Simulation summary

Q: What does DFT-HSE06 give for substitutional Pd on the Al site (Pd(Al)) in AlN (aluminium nitride) (charge 0, spin 3/2, about C3v symmetry, nucleus: N with 3 Al at 1.86 to 1.88 Å and 1 Pd at 2.08 Å, 2.08 Å from the atom with the most spin, mean of 4 alike)?
A: The nitrogen-14 hyperfine interaction tensor eigenvalue closest to zero is 3.91 MHz, the ¹⁴N A-tensor eigenvalue of intermediate magnitude is 4.43 MHz, the largest-magnitude principal component of the nitrogen-14 hyperfine interaction is 16.4 MHz and the core polarisation term of the ¹⁴N isotropic HFCC is -5.28 MHz.

Task: estimate the DFT-HSE06 result for substitutional Be on the B site paired with substitutional Be on the B site (Be(B)–Be(B)) in hexagonal boron nitride (at the measured lattice, charge 0, spin 1, about C1 symmetry, nucleus: N with 2 B at 1.46 to 1.47 Å and 1 Be at 1.65 Å, 2.71 Å from the atom with the most spin).
Answer: nitrogen-14 hyperfine interaction tensor eigenvalue closest to zero -4.38 MHz, ¹⁴N A-tensor eigenvalue of intermediate magnitude -4.56 MHz, largest-magnitude principal component of the nitrogen-14 hyperfine interaction 40.1 MHz and core polarisation term of the ¹⁴N isotropic HFCC -14.7 MHz

Task: estimate the DFT-HSE06 result for substitutional Pd on the Ga site (Pd(Ga)) in GaN (gallium mononitride) (charge 0, spin 3/2, about C3v symmetry, nucleus: N with 3 Ga at 1.93 to 1.94 Å and 1 Pd at 2.09 Å, 2.09 Å from the atom with the most spin, mean of 4 alike).
Answer: nitrogen-14 hyperfine interaction tensor eigenvalue closest to zero 7.00 MHz, ¹⁴N A-tensor eigenvalue of intermediate magnitude 7.31 MHz, largest-magnitude principal component of the nitrogen-14 hyperfine interaction 19.9 MHz and core polarisation term of the ¹⁴N isotropic HFCC -5.46 MHz

Task: estimate the DFT-HSE06 result for substitutional N on the O site paired with a Cu interstitial defect (N(O)–Cu(i)) in monoclinic hafnium(IV) oxide (charge +1, spin 1/2, on the O site with 3 Hf at a mean 2.08 Å, about C1 symmetry, nucleus: N with 1 Cu at 1.90 Å and 3 Hf at 2.09 to 2.14 Å, part of the defect, 1.9 Å from the atom with the most spin).
Answer: nitrogen-14 hyperfine interaction tensor eigenvalue closest to zero 2.18 MHz, ¹⁴N A-tensor eigenvalue of intermediate magnitude 2.29 MHz, largest-magnitude principal component of the nitrogen-14 hyperfine interaction 23.2 MHz and core polarisation term of the ¹⁴N isotropic HFCC -6.57 MHz